MoCl$_5$* → MoCl$_4$* + Cl* on Mo(110) precovered with 10.7 NH/nm², simulation cell of 1.12 nm² in the surface plane / RPBE//rev-vdW-DF2 (remark: the barrier may be too high, as the path starts above the reactants' lowest state; the layer rearranges into a higher form than its reference, and a lower one may exist) / transition-state energy referenced to the vapor-phase reactant: 1.12 eV
reaction Ru(C6H6)(tmm)* → Ru(CH2C(CH)CH2)(C6H6)* + H* on Ru(0001) precovered with 12.6 O per nm², 1.59 nm² cell, tmm: trimethylenemethane / rev-vdW-DF2 (remark: this method missed its lab check on clean surfaces' barriers; the barrier may be too low, as DFT didn't follow the whole path; any barrier to entering the layer is left out) / transition-state energy referenced to the vapor-phase reactant: 0.13 eV